[HISS] an O vacancy with added 2 H near the interface of amorphous Al2O3 on β-Ga2O3(-201), 1.1 Å into the β-Ga2O3 from interface 1 (remark: one site in one model; shallow levels aren't counted; the passivant doesn't stay bonded at the defect; includes a wider rearrangement of the stack): stable charge with the Fermi level at the VBM of β-Ga2O3 = 4 e, stable charge with the Fermi level at the CBM of β-Ga2O3 = 2 e